Calculated properties

According to r²SCAN, an O vacancy with added F near the interface of SiO2 on Si0.75Ge0.25(110) strained to Si (0.3 Å into the amorphous SiO2 from interface 1) (remark: one site in one model; not checked against measurements) has a F binding energy (positive if bound) relative to interstitial F 5.9 Å into amorphous SiO₂, Fermi level at the VBM of Si₀.₇₅Ge₀.₂₅ of 1.39 eV, an Eb,F (positive if bound) w.r.t. interstitial F 5.9 Å into amorphous SiO₂ at EF = Si₀.₇₅Ge₀.₂₅ mid-gap of 0.84 eV and a binding energy of F relative to an interstitial F 5.9 Å into the amorphous SiO₂, EF at the conduction-band minimum of Si₀.₇₅Ge₀.₂₅ (positive = bound) of 0.62 eV.